DFT results

tetragonal CaTiN2 [I-42d, #122] / r²SCAN+rVV10 / ΔEf -1.61 eV atom⁻¹
orthorhombic GdGa4 [Imma, #74] / DFT-r2SCAN / ΔEf -0.43 eV atom⁻¹